NbVC (C2/m, No. 12), neutral vanadium on the niobium site, 36-site supercell by DFT-LDA => near-Fermi-level density of states (DOS, window half-width ≈ 0.4 eV) 0.658 states/eV per atom
Ga7AlSe5S3 (P3m1, No. 156) by HSE06+D3(BJ) => theoretical largest E_g near the Fermi energy 1.968 eV, theoretical electronic gap between occupied and empty levels 1.968 eV
RhAg3Zn4 (P4/mmm, No. 123) by DFT (r2SCAN) => lattice parameter a 3.066 angstrom, unit-cell edge length c 12.70 angstrom
Sc4STe5 (P-1, No. 2) by DFT (PBEsol) => near-Fermi-level density of states (DOS, window half-width ≈ 0.4 eV) 0.326 states/eV per atom
K2PbSSe (P2_1/m, No. 11), (010) surface plane, 10.8 Å slab by DFT (r2SCAN) => surface formation energy 0.25 J m⁻²
ZrTiSnS6 (R3, No. 146) by r2SCAN+D3(BJ) => reciprocal of the direction-averaged inverse hole effective mass 0.771 m₀
NiAg2Al5 (R3m), (11-20) surface, 5.7 Å film by HSE12 (remark: doubtful: it includes the strain energy of another functional's geometry) => surface formation energy 0.98 J m⁻²
K4ZnCdPbSn (Cm) by HSE12s => theoretical band gap 0.34 eV
Cs2MnBr6, thin (111)-oriented layer, ca. 12 Å thick, in the ordered crystal's own setting, outermost Cs sites occupied by Tl by DFT (r2SCAN) => ionisation energy 6.86 eV
Sr2PtPd3 (R-3m), neutral H interstitial, 24-atom cell by r2SCAN+D3(BJ)-ATM => near-Fermi-level density of states (DOS, window half-width ≈ 0.4 eV) 0.422 states/eV per atom
BaZnGe3 (I4mm, No. 107), (100) surface plane, 9.4 Å slab by PET-OMat-S (machine-learned potential) => surface formation energy 0.43 J m⁻²
Mn2Pt5Zn (Pbam, No. 55), (100) surface plane, 10.9 Å slab by MACE-MPA-0 (machine-learned potential) => surface formation energy 1.94 J m⁻²
4H-metallic silver, substitutional arsenic (site 2 of 2), substituted fraction x = 1/36 by GAM => near-Fermi-level density of states (DOS, window half-width ≈ 0.4 eV) 0.276 states/eV per atom
Hf2RuSi2 (C2/m), Mn substituting for Ru, 1 in 6 by HSE12s => near-Fermi-level density of states (DOS, window half-width ≈ 0.4 eV) 0.318 states/eV per atom
TlMnAlF6 (P312, No. 149), neutral thallium self-interstitial, 27-site supercell by PBEsol+DMFT => largest lasting magnetic moment of any d shell in the paramagnetic regime 4.923 μ_B, largest equal-time local magnetic moment of any d shell 4.930 μ_B
Ti4Mn4Co4Sn3Ge (P-43m) by hybrid DFT (HSE06) => ρ_calc 8.523 g/cm³, mean nearest-neighbor separation 2.545 angstrom, lattice parameter a 5.940 angstrom, average bond length from Ge to its 8 closest atoms 2.518 angstrom, average bond length from Sn to its 8 closest atoms 2.591 angstrom
MgZn2WO6 (R3, No. 146), aluminum substituting for zinc (3-fold site), substituted fraction x = 1/8 by AM05 (remark: doubtful: it includes the strain energy of another functional's geometry) => substitutional energy -2.30 eV
CsUAgSe3 (Cmcm, No. 63), (110) surface plane, 4.0 Å slab by DFT (r2SCAN) => max. atomic spin moment m_s 2.063 μ_B
Hf6NiSe2 (P31m, No. 157), neutral hydrogen at an interstitial site, vs. pure elements, 27 atoms/cell by DFT-LDA (remark: doubtful: it includes the strain energy of another functional's geometry) => E_f -0.62 eV
Ba3Gd4O9 (R3, No. 146) by HISS => theoretical largest E_g near the Fermi energy 5.132 eV, theoretical electronic gap between occupied and empty levels 5.132 eV, max. atomic spin moment m_s 6.915 μ_B
RhNi2Zn3 (P4/mmm, No. 123), (101) surface plane, 5.5 Å slab by DFT (r2SCAN) => workfunction 4.55 eV
Ru3CoNi2Al6 (Amm2, No. 38), silver substituting for ruthenium (next to 8 Al, 2 Co, 1 Ni and 3 Ru), substituted fraction x = 1/6 by r2SCAN+SOC => near-Fermi-level density of states (DOS, window half-width ≈ 0.4 eV) 0.349 states/eV per atom
Al6AsSb5 (C2, No. 5), (100) surface plane, 6.4 Å slab by hybrid DFT (HSE06) => electron affinity χ 4.81 eV
Be3HgZn2Te6 (P3m1, No. 156), neutral vacant beryllium site (site 2 of 3), 36-site supercell by DSH (remark: doubtful: the moment doesn't fit the electron count, so bands are partly filled on this k-mesh) => theoretical largest E_g near the Fermi energy 1.288 eV, theoretical electronic gap between occupied and empty levels 0.000 eV, total spin moment m_s of the cell 0.500 μ_B, max. atomic spin moment m_s 0.128 μ_B
Sc2InS (R3m), (11-20) surface, 3.5 Å film by hybrid DFT (HSE06) => theoretical band gap 0.00 eV
MgCdS2 (R3m), (11-20) surface, 8.1 Å film by DFT (PBEsol) => ionisation energy 6.19 eV
Fe3Ga2 (R-3m), (10-11) surface, 6.7 Å film by HSE12 => near-Fermi-level density of states (DOS, window half-width ≈ 0.2 eV) 0.193 states/eV per atom, spin polarization ratio near the Fermi energy 0.61 %, max. atomic spin moment m_s 3.260 μ_B
Sc2Zn2Sn (P4/mbm, No. 127) by DFT (PBEsol) (remark: without LO-TO splitting) => top zone-centre optical mode 261 cm^-1
Ca10N4Se3S (P1, No. 1) by vdW-DF2 (remark: doubtful: it includes the strain energy of another functional's geometry) => formation energy -1.65 eV atom⁻¹
Ge2SnF8, neutral tin on the germanium site in a sheet, 33-site supercell by DFT (PBEsol) (remark: doubtful) => electron affinity χ 3.55 eV
Nb2TiSe6, arsenic substituting for selenium (next to 1 Nb and 2 Ti) in a sheet, substituted fraction x = 1/18 by HSE12+SOC => workfunction 5.06 eV
AlSnS2 (R-3m, No. 166), neutral vacant aluminum site, 28-site supercell by DFT-LDA => near-Fermi-level density of states (DOS, window half-width ≈ 0.4 eV) 0.105 states/eV per atom